Computed values

| formula | space group | case | theory | result |
|---|---|---|---|---|
| O<sub>6</sub>SnSr<sub>2</sub>Ti | C2/m | - | HSE06 hybrid DFT | average volume per atom 12.5 Å3/atom |
| K4Au4Se2TeS | Imm2 | - | HSE06 hybrid DFT | enthalpy of formation -0.80 eV/atom |
| Bi<sub>2</sub>NbO<sub>10</sub>Ta | Amm2 | - | SevenNet-0 (machine-learned potential) | Hill-averaged shear modulus G<sub>H</sub> 17.21 GPa; Hill-averaged Young's modulus 44.35 GPa; Poisson's ratio (Hill) 0.289; longitudinal wave velocity of the polycrystalline aggregate 3.332 km/s; polycrystalline shear wave velocity 1.816 km/s; Debye temperature (elastic) 224.6 K |
| Co<sub>4</sub>HfIr | F-43m | - | DFT (PBEsol) | average volume per atom 12.4 Å3/atom |
| PdPtRhTa | I-4m2 | - | HISS | calculated band gap 0.00 eV |
| CsAg2TlCl4 | P2/m | on the lattice of CsK2TlCl4 | HSE06 hybrid DFT | calculated min. direct gap 3.946 eV |
| PdRh<sub>2</sub>Zr | P4/mmm | - | DFT (PBEsol) | density of electronic states g(E) within roughly 0.2 eV on either side of the Fermi level 0.930 states/eV per atom; ⟨v<sub>F</sub>⟩ 3.770 10⁵ m/s; Hill-averaged shear modulus G<sub>H</sub> 111.6 GPa; Hill-averaged Young's modulus 287.0 GPa; c<sub>11</sub> 333.5 GPa; c<sub>12</sub> 162.3 GPa |
| ClHK<sub>2</sub>O | P2<sub>1</sub>/m | +1% uniaxial strain parallel to [001] | DFT (PBEsol) | calculated min. direct gap 3.822 eV |
| BaBi<sub>2</sub>O<sub>6</sub>Zr | R-3 | - | r2SCAN meta-GGA | enthalpy of formation -2.28 eV/atom |
| Al<sub>2</sub>As<sub>6</sub>Ga<sub>3</sub>In | Pmm2 | - | DFT-LDA | average volume per atom 23.1 Å3/atom |
| half-Heusler GePtTi | F-43m | +3% biaxial strain parallel to (110), zero out-of-plane strain | DFT (PBEsol) | lowest optical phonon frequency at Γ (imaginary shown as negative) 171.8 cm-1; mean high-frequency relative permittivity 20.50; zero-frequency electronic refractive index (directional average) 4.527 |
| Ba<sub>2</sub>GePb | C2 | - | DFT (PBEsol) | average volume per atom 36.0 Å3/atom |